MVS predicts that AsN9 (space group R-3) (lattice fixed to that of SbN9) has a conduction-band effective mass of 3.33 m_e. PBEsol+D3 gives C4H10N2O2 (space group Pnma) (under biaxial strain of -0.8% in the (100) plane) a conduction-band effective mass of 2.25 m_e. r2SCAN predicts that Sr2MgH6 (space group P-3m1) (remark: doubtful) has a conduction-band effective mass of 0.42 m_e. r2SCAN gives SrAlGeH (space group P3m1) (under biaxial strain of -1% in the (10-10) plane) a conduction-band effective mass of 0.27 m_e.